Mg- and Mo-codoped o-HfO2 (Pca2₁), Mg at 6.25% and Mo at 6.25% of the cation sublattice, cell and ions relaxed to zero stress, single Hf28Mg2Mo2O64 SQS cell, single-domain state, 1 along the long axis, 3 along P measured from the fluorite phase
functional: r2SCAN+rVV10
remark: not checked against measurements
elastic constant C44: 89 GPa
elastic constant C55: 86 GPa
elastic constant C66: 124 GPa

polar orthorhombic (Pca21) Hf0.5Zr0.5O2 with S on 1.56% of the anion sites, stress-free, one quasi-random Hf16Zr16O63S cell, single domain, axis 1 the long one and 3 along the polarization as counted from fluorite
functional: LDA
remark: not checked against measurements
elastic constant C44: 88 GPa
elastic constant C55: 97 GPa
elastic constant C66: 133 GPa

polar orthorhombic Hf0.5Zr0.5O2 (No. 29) with 3.12% of the anions replaced by C and 3.12% of the O sites vacant to balance charge, cell and ions relaxed to zero stress, single Hf16Zr16C2O60 SQS cell, single-domain state, 1 along the long axis, 3 along P measured from the fluorite phase
functional: HSE06
remark: not checked against measurements
elastic constant C44: 79 GPa
elastic constant C55: 74 GPa
elastic constant C66: 107 GPa

Sr- and W-codoped o-HfO2 (Pca2₁), Sr at 3.12% and W at 3.12% of the cation sublattice, cell and ions relaxed to zero stress, single Hf30SrWO64 SQS cell, single-domain state, 1 along the long axis, 3 along P measured from the fluorite phase
functional: HSE06
remark: not checked against measurements
elastic constant C44: 93 GPa
elastic constant C55: 79 GPa
elastic constant C66: 124 GPa

polar orthorhombic (Pca21) ZrO2 with Nd on 6.25% of the cation sites and compensating vacancies on 1.56% of the O sites, (001) film, -2% biaxial strain, Zr30Nd2O63 SQS cell, single domain, axis 1 = long axis, axis 3 ∥ P (fluorite reference)
functional: LDA
remark: not checked against measurements
elastic constant C44: 82 GPa
elastic constant C55: 86 GPa
elastic constant C66: 125 GPa

polar orthorhombic (Pca21) HfO2 with Tm on 6.25% of the cation sites and compensating vacancies on 1.56% of the O sites, cell and ions relaxed to zero stress, single Hf30Tm2O63 SQS cell, single-domain state, 1 along the long axis, 3 along P measured from the fluorite phase
functional: LDA
remark: not checked against measurements
elastic constant C44: 90 GPa
elastic constant C55: 90 GPa
elastic constant C66: 128 GPa

Ca- and Ta-codoped o-HfO2 (Pca2₁), Ca at 6.25% and Ta at 12.5% of the cation sublattice, cell and ions relaxed to zero stress, single Hf26Ta4Ca2O64 SQS cell, single-domain state, 1 along the long axis, 3 along P measured from the fluorite phase
functional: LDA
remark: not checked against measurements
elastic constant C44: 89 GPa
elastic constant C55: 91 GPa
elastic constant C66: 131 GPa